Computed values

NiB [Cmcm], (110) surface, no spin by DFT (r2SCAN) -> work function 4.8 eV
orthorhombic TiP2 (titanium diphosphide) [Pnma], (011)-oriented surface by DFT (r2SCAN) -> work function 4.9 eV
orthorhombic LaMg2Pd [Cmcm], (130)-oriented surface by r2SCAN+rVV10 -> work function 3.5 eV
tetragonal LaScSi [P4/nmm], (001)-oriented surface by DFT (r2SCAN) -> work function 2.4 eV